Simulation summary

[HSE] Ti4ZnGeC2 [P-6m2], (11-20) facet, slab thickness = 4.6 Å (remark: doubtful: it includes the strain energy of another functional's geometry): specific surface energy = 2.44 J m-2
[PET-MAD-S 1.6 (machine-learned potential)] Ca2BeN2 [I4/mmm], (100) facet, slab thickness = 7.0 Å: specific surface energy = 1.46 J m-2
[HSE] LaVNiP2 [I-4m2], (100) facet, slab thickness = 3.8 Å (remark: doubtful: it includes the strain energy of another functional's geometry): specific surface energy = 1.08 J m-2
[r²SCAN] MgCoAs [Pnma], (110) facet, slab thickness = 10.1 Å (remark: doubtful): specific surface energy = 1.26 J m-2
[GGA-PBEsol] BeO [F-43m], (110) facet, slab thickness = 8.1 Å: specific surface energy = 1.63 J m-2
[GGA-PBEsol] RaGaAs [P3m1], (11-20) facet, slab thickness = 6.5 Å: specific surface energy = 0.46 J m-2
[r²SCAN] SrCaNCl [R3m], (11-20) surface, 11.2 Å film: specific surface energy = 0.90 J m-2
[r²SCAN] Zr6RuIn [R-3], (10-10) facet, slab thickness = 11.7 Å: specific surface energy = 1.83 J m-2